Pt$_{3}$Co, (111) slab, t ≈ 11 Å, outermost Co atoms replaced with Ti | PBEsol+SOC | work function: 5.38 eV